First-principles data

Compound & Symmetry & Method & Mg-site V_zz [×10²¹ V/m²] & Asymmetry parameter η of the Mg EFG tensor & Absolute value of the nuclear quadrupole coupling constant of magnesium [MHz] & Highest NQR transition frequency for Mg [MHz] & Sb-site V_zz [×10²¹ V/m²] & Asymmetry parameter η of the Sb EFG tensor \\
\hline
MgIrSb & Pnma & DFT (r2SCAN) & 1.11 & 0.23 & 5.33 & 1.58 & 12.9 & 0.62 \\